{"formula": "LaF3(0001)", "case": "reaction La* + 3 F* + 2 H(Me2amd)(g) → La vacancy + LaF(Me2amd)2(g) + 2 HF(g) (Me2amd = N,N'-dimethylacetamidinate) at a top La atom (originally bonded to 9 F), 1.33 nm² cell", "xc": "HSE06-D3(BJ)//r2SCAN+rVV10", "remark": "r2SCAN+rVV10 missed its lab check on which materials etch", "overall reaction energy, normalised to the number of atoms removed [eV]": 6.70}
{"formula": "GaF3(01-12) surface at a six-coordinate site", "case": "reaction Ga* + 3 F* + Sn(acac)2(g) → Ga vacancy + GaF2(acac)(g) + SnF(acac)(g) at a top Ga atom (originally bonded to 6 F), simulation cell with a 2.01 nm² cross-section parallel to the surface", "xc": "HSE06-D3(BJ)//r2SCAN+rVV10", "remark": "r2SCAN+rVV10 missed its lab check on which materials etch", "overall reaction energy, normalised to the number of atoms removed [eV]": 2.81}
{"formula": "amorphous Al2O3 with 7.2 F/nm²", "case": "reaction Al* + 3 F* + C2H6(g) → Al vacancy + AlF2(C2H5)(g) + HF(g) at a top Al atom (originally bonded to 2 O and 2 F), simulation cell with a 1.11 nm² cross-section parallel to the surface", "xc": "HSE06-D3(BJ)//r2SCAN+rVV10", "remark": "r2SCAN+rVV10 missed its lab check on which materials etch; one patch of a glass that a learned potential made; the surface is metastable, as it has a lower form", "overall reaction energy, normalised to the number of atoms removed [eV]": 4.94}
{"formula": "fluorinated m-HfO2(-111) with 18.3 F/nm²", "case": "reaction Hf* + 4 F* + HCOOH(g) → Hf vacancy + HfF3(HCOO)(g) + HF(g) at a top Hf atom (originally bonded to already come out onto the surface, 6.3 Å from its site, and has 6 F), for a reconstructed variant of the surface, lateral cell area 1.31 nm²", "xc": "RPBE//r2SCAN+rVV10", "remark": "r2SCAN+rVV10 missed its lab check on which materials etch; the surface has many rebuilt forms, and lower ones may exist; the surface is metastable, as it has a lower form", "overall reaction energy, normalised to the number of atoms removed [eV]": 1.45}
{"formula": "periodic bulk crystal of AgCl", "sg": "Fm-3m", "case": "etch reaction AgCl(s) + SMe2(g) → AgCl(SMe2)(g)", "xc": "RPBE//r2SCAN+rVV10", "remark": "only r2SCAN+rVV10 has a lab check's verdict", "overall reaction energy, normalised to the number of atoms removed [eV]": -0.08}
{"formula": "fluorinated β-Ga2O3(010) with 11.6×10¹⁴ F/cm²", "case": "reaction Ga* + 3 F* + 3 HNMe2(g) → Ga vacancy + Ga(NMe2)3(g) + 3 HF(g) at a top Ga atom (originally bonded to 3 F and 2 O), simulation cell with a 1.37 nm² cross-section parallel to the surface", "xc": "rev-vdW-DF2//r2SCAN+rVV10", "remark": "r2SCAN+rVV10 missed its lab check on which materials etch; the surface is metastable, as it has a lower form", "overall reaction energy, normalised to the number of atoms removed [eV]": 5.36}
{"formula": "α-AlF3 (01-12) surface with one additional AlF3 unit on it", "case": "reaction Al* + 3 F* + 3 H2(g) → AlH3(g) + 3 HF(g) at the added Al atom (originally bonded to 5 F), simulation cell with a 1.92 nm² cross-section parallel to the surface", "xc": "HSE06-D3(BJ)//r2SCAN+rVV10", "remark": "r2SCAN+rVV10 missed its lab check on which materials etch", "overall reaction energy, normalised to the number of atoms removed [eV]": 8.01}
{"formula": "fluorinated anatase TiO2(101) (10.3 F nm⁻²)", "case": "reaction Ti* + 4 F* + 2 Al(CH3)3(g) → Ti vacancy + TiF2(CH3)2(g) + 2 AlF(CH3)2(g) at a top Ti atom (originally bonded to 4 O and 2 F), simulation cell with a 1.16 nm² cross-section parallel to the surface", "xc": "rev-vdW-DF2//r2SCAN+rVV10", "remark": "r2SCAN+rVV10 missed its lab check on which materials etch", "overall reaction energy, normalised to the number of atoms removed [eV]": 2.98}
{"formula": "bulk-phase Rh", "sg": "Fm-3m", "case": "etch reaction Rh(s) + 2 Hacac(g) → Rh(acac)2(g) + H2(g)", "xc": "rev-vdW-DF2//r2SCAN+rVV10", "remark": "only r2SCAN+rVV10 has a lab check's verdict", "overall reaction energy, normalised to the number of atoms removed [eV]": 2.04}
{"formula": "bulk MgF2", "sg": "P42/mnm", "case": "etch reaction MgF2(s) + H2(g) → MgHF(g) + HF(g)", "xc": "rev-vdW-DF2//r2SCAN+rVV10", "remark": "only r2SCAN+rVV10 has a lab check's verdict", "overall reaction energy, normalised to the number of atoms removed [eV]": 5.41}
{"formula": "periodic bulk crystal of ZrF4", "sg": "C2/c", "case": "etch reaction ZrF4(s) + 3 CH3OH(g) → ZrF(OCH3)3(g) + 3 HF(g)", "xc": "ωB97M-V//r2SCAN+rVV10", "remark": "only r2SCAN+rVV10 has a lab check's verdict", "overall reaction energy, normalised to the number of atoms removed [eV]": 3.91}
{"formula": "bulk MgCl2", "sg": "R-3m", "case": "etch reaction MgCl2(s) + TMEDA(g) → MgCl2(TMEDA)(g) (TMEDA = tetramethylethylenediamine)", "xc": "ωB97M-V//r2SCAN+rVV10", "remark": "only r2SCAN+rVV10 has a lab check's verdict", "overall reaction energy, normalised to the number of atoms removed [eV]": 0.30}